{"compound": "ordered W0.75Mo0.25", "space_group": "Fm-3m", "system": "neutral antisite Mo on the W sublattice (MoW) (next to 4 Mo and 4 W), supercell of 32 atoms, under molybdenum-rich conditions", "method": "r2SCAN meta-GGA", "E_f [eV]": 0.01}
{"compound": "Ga2V2Nb", "space_group": "P4/mbm", "system": "neutral antisite vanadium on the Nb sublattice, 30-atom cell, chemical potentials of the pure elements", "method": "TPSS", "remark": "doubtful: it includes the strain energy of another functional's geometry", "E_f [eV]": 0.46}